Calculated properties

Eliashberg theory (on r²SCAN's linear response, with PBEsol's spin-orbit correction) run on Ta2S (No. 129) finished: superconducting coherence length in the clean limit = 63.5 nm, λ⟨ω²⟩ (r2SCAN, with any SOC correction) = 204 meV², ω_log (r2SCAN, with any SOC correction) = 12.0 meV